* MgZn3Al12 in P4/mmm, #123: DFT (r2SCAN) mean Bader charge (Mg) 1.55 e, mean Bader charge (Zn) -0.57 e, mean Bader charge (Al) 0.01 e
* CsLiPuCl4 in P21/m: r2SCAN+rVV10 sizes of spin moments (with spin-orbit coupling, Pu) 5.20 μB, net spin moment (with spin-orbit coupling) 5.87 μB per formula unit
* CuAu6Sb in P4/mmm, #123: hybrid DFT (HSE06) computed band gap 0.00 eV
* Be2MnCl6 in C2/c, #15: hybrid DFT (HSE06) computed least direct gap 5.97 eV
* barium aluminum niobate (Ba2AlNbO6) in R-3m, #166: DFT (r2SCAN) elastic constant (C11) 241 GPa, elastic constant (C12) 93.6 GPa, elastic constant (C13) 70.2 GPa, elastic constant (C33) 311 GPa, elastic constant (C44) 53.4 GPa, elastic constant (C14) 6.1 GPa
* Li5Ce5Si4N12 in P-4b2, #117: DFT (r2SCAN) hole mass (along c) 49 m_e
* La4Sb2PS in P2/m, #10: r2SCAN+rVV10 resistivity times mean free path along worst axis 33.0 ×10⁻¹⁶ Ω m²
* Li2V2F7 in P-1, #2: r2SCAN+U nearest neighbours (Li–F) 1.80 Å, nearest neighbours (V–F) 1.89 Å
* NaTl2AgI4 in P2/m, #10: r2SCAN+rVV10 energy above hull 44 meV/atom, cohesive energy 2.62 eV/atom, density 6.13 g/cm³, formation energy with spin-orbit coupling -0.718 eV/atom
* MnAmS3 in Pnma, #62: DFT (r2SCAN) mean Bader basin volume (Mn) 9.8 Å³, mean Bader basin volume (Am) 19.4 Å³, mean Bader basin volume (S) 22.1 Å³
* ScTi2Ga2 in P4/mbm, #127: DFT (r2SCAN) electrons per atom (filled shells, Ga 4p) 2.6, band centre from the Fermi level (filled shells, Ga 4p) -2.43 eV
* Ti3PdPt2Zn2Al in Amm2, #38: DFT (r2SCAN) elastic constant (C44) 82.0 GPa, elastic constant (C55) 67.4 GPa, elastic constant (C66) 71.0 GPa
* Ti2NbIr in Ama2, #40: DFT (r2SCAN) bulk modulus 197 GPa
* SrMg9Al3 in C2/m, #12: DFT (r2SCAN) volume 22.6 Å³/atom
* Sr6Mg2N in Fm-3m: DFT (r2SCAN) plasma frequency 2.93 eV, rms Fermi velocity 3.94 ×10⁵ m/s, resistivity times mean free path 24.5 ×10⁻¹⁶ Ω m², spin polarisation of current -18 %
* Ca2Y3Pt4 in P21/c, #14: DFT (r2SCAN) states at the Fermi level 0.53 per eV per atom